DFT results

Compound & System & Theory & Remark & Result \\
\hline
amorphous InGaZnO4 of low density (5.24 g/cm³) & O atom (bonded to 2 Ga and 1 Zn; 3.48 Å from the defect) at interstitial H (charge +1; as a hydroxyl; nearest metals Ga at 2.4 Å, Zn at 2.5 Å, Ga at 2.7 Å, Ga at 3.4 Å and Zn at 3.5 Å) & DFT-r2SCAN & not checked against measurements; a learned potential made the glass; without the cell's charged background, about 0.2 eV higher per unit of positive charge; with the core hole its sign may differ & O 1s BE shift (initial state only) vs. mean O BE of the defect-free film 0.13 eV; defect-induced initial-state shift in the O 1s binding energy of the same atom 0.21 eV \\
clean Ru(0001) surface & C atom (bonded to 3 H and N; one of 6 alike) of intact adsorbed Al(NMe2)3, surface coverage 0.99 nm⁻² & r2SCAN+rVV10 & - & shortest C–H bond 1.08 angstrom; longest C–H bond 1.10 angstrom; C-N bond distance 1.47 angstrom; height above the topmost non-hydrogen atom of the adsorbate-free surface 2.9 angstrom \\